According to DFT (r2SCAN), Be4PaN4 (#125) (remark: the magnetic order is undecided) has a magnetization M of 0.11 Bohr magnetons per atom.

According to r2SCAN+rVV10, Ba2SrBeO4 (#14) has a magnetization M of 0.00 Bohr magnetons per atom.

At the a search for surface states (r2SCAN+rVV10) level, Si2O3Cl2 (#5) (remark: a learned potential puts a cut that couldn't be used 0.22 J/m² lower) shows a theoretical total extent of surface states into the band gap of 3.53 eV, a theoretical energy by which filled surface states extend into the bandgap of 3.01 eV and a theoretical band gap narrowing due to unoccupied surface states of 0.52 eV.

At the DFT (r2SCAN) level, U3Ni3As4 (#220) shows a ΔE_f of -0.84 eV/atom.

According to r2SCAN+D4, Lu2C (#136) (remark: with most of the surface rearranged) has an elongation of the Wulff shape of 1.44, a flatness of the crystal's equilibrium form of 1, an area fraction of the dominant facet family in the Wulff shape of 36 %, a Wulff-shape surface energy Σγ_hkl A_hkl/ΣA_hkl of 1.33 J m-2, an energy of formation of a 5 nm nanocrystal of -0.175 eV/atom and an equilibrium morphology sphericity of 0.94.

At the DFT (r2SCAN) level, ScHf2Ti6N9 (#166) shows a ΔE_f of -1.94 eV/atom.

According to DFT (r2SCAN), Hf3ZrO8 (#1) has a shear modulus of 115 GPa and a modulus of elasticity of 294 GPa.

At the DFT (r2SCAN) level, VW2B4 (#71) shows a maximum on-site magnetic moment of 0.46 μB, a magnetisation μ_0M of 0.00 T, an abs(P(E_F)) of 0.00 % and an energy change from FM to the most stable non-FM ordering of -9 meV per magnetic atom.